Computed values

We ran HSE06 on r2SCAN geometries on an In atom (bonded to 6 O; 3.37 Å from the defect) at an O vacancy holding two H (charge +2; as one H on metal and a hydroxyl; the missing O was bonded to 3 In and 1 Zn; nearest metals In at 1.8 Å, Zn at 2.0 Å, In at 2.4 Å, In at 2.6 Å and Ga at 3.5 Å) in InGaZnO4 (amorphous) (remark: such values missed their lab check, which had only other elements; a learned potential made the glass; includes a lasting rearrangement of the glass) and found that its quadrupole coupling C_Q of ¹¹⁵In is -251 MHz.